Simulation summary

Formula & Symmetry & Method & RI at 589 nm (along b) & Refractive index n for 589 nm light polarised almost normal to the a–b plane & n (λ = 589 nm, E at 6° to a) \\
\hline
Sr2PaCl8 & C2/m, no. 12 & r2SCAN+rVV10 shifted to the HSE06 gap & 1.69 & 1.71 & 1.74 \\